Calculations on the eta-AuSn4 (001) surface (Ccce) (6.5 Å film) with DFT (r2SCAN) (remark: doubtful) yield a density of states within about 0.2 eV of the Fermi level of 0.530 states/eV per atom.